{"compound": "Bi4 Lu7 N4 Y1", "space_group": "I-42m, tetragonal", "method": "PBEsol", "E_f [eV per atom]": -1.3}
{"compound": "Hf2 Ir3 Y2", "space_group": "R-3m, rhombohedral", "method": "MACE-MPA-0 (machine-learned potential)", "E_f [eV per atom]": -0.8}
{"compound": "Br4 Cl2 Ti1 Tl2", "space_group": "C2/m, monoclinic", "method": "r²SCAN", "E_f [eV per atom]": -1.4}
{"compound": "ordered Rb0.5Na0.5MgP", "space_group": "P4mm, tetragonal", "method": "r²SCAN+D3(BJ)", "E_f [eV per atom]": -0.8}
{"compound": "Nb2V3Rh", "space_group": "P63/mmc", "method": "PBEsol", "E_f [eV per atom]": -0.2}
{"compound": "Pd20AgAu3", "space_group": "I4/mmm", "method": "PET-OMat-S (machine-learned potential)", "E_f [eV per atom]": 0.0}
{"compound": "NaLiWO4", "space_group": "R3", "method": "PBEsol", "remark": "doubtful: the cell isn't fully relaxed", "E_f [eV per atom]": -2.2}
{"compound": "ordered Sr2PCl0.5Br0.5", "space_group": "P2/m, monoclinic", "method": "LDA", "remark": "doubtful: it includes the strain energy of another functional's geometry", "E_f [eV per atom]": -1.7}
{"compound": "B1 Ga3 N1 P3", "space_group": "Cm, monoclinic", "method": "PBEsol+D3(BJ)", "remark": "doubtful: it includes the strain energy of another functional's geometry", "E_f [eV per atom]": -0.3}
{"compound": "Sr2B4SnPbS12", "space_group": "P-1", "method": "SevenNet-l3i5+D3(BJ) (machine-learned potential)", "E_f [eV per atom]": -0.8}
{"compound": "ordered Fe6GaSi0.5Ge0.5", "space_group": "I4/mmm, tetragonal", "method": "r²SCAN", "remark": "doubtful: it includes the strain energy of another functional's geometry", "E_f [eV per atom]": -0.1}
{"compound": "CaAuZn3", "space_group": "I4mm", "method": "WC", "remark": "doubtful: it includes the strain energy of another functional's geometry", "E_f [eV per atom]": -0.3}
{"compound": "Co2Pt", "space_group": "Pnma", "method": "LDA", "remark": "doubtful: it includes the strain energy of another functional's geometry", "E_f [eV per atom]": 0.0}
{"compound": "Nb8 Ni1 Pt3", "space_group": "C2/m, monoclinic", "method": "PBEsol", "E_f [eV per atom]": -0.4}
{"compound": "Ga3Al2As3PSb", "space_group": "C2", "method": "MACE-MPA-0+D3(BJ) (machine-learned potential)", "E_f [eV per atom]": -0.3}
{"compound": "F1 H1 Hg1 O1", "space_group": "Pmn2_1, orthorhombic", "method": "r²SCAN", "E_f [eV per atom]": -1.1}
{"compound": "B1 Rb1 S3", "space_group": "P2_1/c, monoclinic", "method": "OFR2", "remark": "doubtful: it includes the strain energy of another functional's geometry", "E_f [eV per atom]": -0.8}
{"compound": "ZrSi2-type HfGe2", "method": "r²SCAN", "E_f [eV per atom]": -0.5}
{"compound": "TiIr8", "space_group": "I4/mmm", "method": "r²SCAN", "E_f [eV per atom]": -0.3}
{"compound": "Tl2HgSiSe4", "space_group": "I-42m", "method": "HSE06", "remark": "doubtful: it includes the strain energy of another functional's geometry", "E_f [eV per atom]": -0.5}
{"compound": "Au2 Cu1 La2 Pt3", "space_group": "Cm, monoclinic", "method": "r²SCAN", "E_f [eV per atom]": -0.8}
{"compound": "Cl2 Cs1 Cu2 I1", "space_group": "P2_1/m, monoclinic", "method": "GAM", "remark": "doubtful: it includes the strain energy of another functional's geometry", "E_f [eV per atom]": -0.9}
{"compound": "ordered Mo0.5W0.5Se3", "space_group": "Amm2, orthorhombic", "method": "rVV10", "E_f [eV per atom]": 0.0}
{"compound": "Bi2Al4O9", "space_group": "Pbam", "method": "LDA", "remark": "doubtful: it includes the strain energy of another functional's geometry", "E_f [eV per atom]": -2.8}